Calculated properties

1. NiRhTe₄ (C2/m): r²SCAN+rVV10 net magnetic moment μ 0.00 μB/atom
2. CeNb₂O₆ (Pnma): r²SCAN+U calculated band gap 0.00 eV